monoclinic C₂H₃AgClN in No. 11 | PBEsol+D3(BJ) | computed band-gap energy: 3.27 eV